| compound | symmetry | method | effective mass of electrons [m₀] |
|---|---|---|---|
| Cu2S2O7 | C2/c | r2SCAN | 0.76 |